According to r2SCAN+U, NiO (nickel monoxide) (space group No. 194) has a shear modulus of 97 GPa and an elastic modulus (E) of 253 GPa. In experiments on NiO (Fm-3m), the shear modulus is 84 GPa (298 K, fully dense) and the Young's modulus is 220 GPa (298 K, fully dense).
At the DFT-r2SCAN level, Li2CdGe (space group No. 164) shows a shear modulus of 30 GPa and an elastic modulus (E) of 73 GPa.
According to DFT-r2SCAN, Cu5Ti6Ta6O29(OH) (space group No. 1) has a shear modulus of 34 GPa and an elastic modulus (E) of 86 GPa.
According to DFT-PBEsol, Co3Ni (space group No. 194) has a shear modulus of 125 GPa and an elastic modulus (E) of 321 GPa.
According to DFT-r2SCAN, Be2AlO2N (space group No. 164) has a shear modulus of 181 GPa and an elastic modulus (E) of 431 GPa.
At the DFT-r2SCAN level, FeSi-type manganese silicide shows a shear modulus of 107 GPa and an elastic modulus (E) of 269 GPa.
According to r2SCAN+rVV10, Rb2SiF6 (rubidium fluosilicate) (space group No. 225) has a shear modulus of 10.4 GPa and an elastic modulus (E) of 27.5 GPa.
According to DFT-r2SCAN, Au3AlO4 (space group No. 66) has a shear modulus of 24 GPa and an elastic modulus (E) of 68 GPa.